formula  case  method  remark  result
initially bare ZrN(100), after adsorbing 14.3 Cl per nm²  0.84 nm² cell  r²SCAN+rVV10  a rebuilt layer, which a real surface needn't reach; its electronic state is in doubt; the slab may be too thin; this coverage is unstable against its neighbours, or a lower structure was missed  mean net atomic charge (Bader) before modification, surface Zr that gains 2 added Cl neighbours 1.99 e; mean net atomic charge (Bader) after modification, surface Zr with 2 added Cl neighbors 2.36 e; mean interatomic distance, prior to modification, along the Zr–N back bonds that stay intact, for surface Zr binding 2 added Cl 2.268 Å; mean bond distance from surface Zr carrying 2 added Cl to its back-bonded N neighbours, intact bonds, after modification 2.329 Å
(0001) surface of GaN, three quarters of its topmost gallium atoms capped by OH and the remainder by H2O, after exchanging 8.6 OH per square nanometer for bromine  in-plane supercell area: 1.05 nm2  r²SCAN+rVV10  a rebuilt layer, which a real surface needn't reach; the polar slab has an unscreened field; the starting surface has a lower form  mean net atomic charge (Bader) before modification, surface Ga that gains 1 added Br neighbours 1.74 e; mean net atomic charge (Bader) after modification, surface Ga with 1 added Br neighbors 1.61 e; mean interatomic distance, prior to modification, along the Ga–N back bonds that stay intact, for surface Ga binding 1 added Br 1.939 Å; mean bond distance from surface Ga carrying 1 added Br to its back-bonded N neighbours, intact bonds, after modification 1.939 Å
initially bare rutile SnO2(110), after replacing 4.7 O per nm² by S  1.29 nm² cell  r²SCAN+rVV10  sensitive to the slab's thickness  mean net atomic charge (Bader) before modification, surface Sn that gains 1 added S neighbours 2.57 e; mean net atomic charge (Bader) after modification, surface Sn with 1 added S neighbors 2.42 e; mean interatomic distance, prior to modification, along the Sn–O back bonds that stay intact, for surface Sn binding 1 added S 2.104 Å; mean bond distance from surface Sn carrying 1 added S to its back-bonded O neighbours, intact bonds, after modification 2.092 Å
amorphous InGaZnO4 with OH (rearranged, 5.2 HCl adsorbed per nm²)  in-plane supercell area: 1.16 nm2  r²SCAN+rVV10  a rebuilt layer, which a real surface needn't reach; one patch of a glass that a learned potential made  mean net atomic charge (Bader) before modification, surface O that gains 1 added H neighbours -1.30 e; mean net atomic charge (Bader) after modification, surface O with 1 added H neighbors -1.28 e; mean length of the intact back bonds to Ga, In, Zn before the modification (surface O bonded to 1 H of the added atoms) 1.917 Å; mean length of the intact back bonds to Ga, In, Zn after the modification (surface O bonded to 1 H of the added atoms) 1.980 Å